First-principles data

r²SCAN+rVV10 gives a surface O atom (bonded to 2 Zr; accepting an H bond from N; 0.8 Å below the adsorbate-free surface's top heavy atom) beside reacted Hf(NMe2)4 (turned into C8H26HfN4 (with H2 from the slab, on O)) on hydroxyl-covered monoclinic ZrO2(001) with a bridging OH density of 7.5 × 10¹⁴ cm⁻² (coverage 0.93 per nm²) (remark: other products may be lower) a smallest bonded O–Zr distance of 1.98 Å, a largest bond length d(O–Zr) of 2.03 Å and a H-bond distance as acceptor, measured to the H on the donor N of 1.77 Å.